Calculated properties

With HSE06, we obtain for Pr5Si2O8(SeO3)3F [P-1] (remark: 4f levels left out) a computed band gap of 5.58 eV.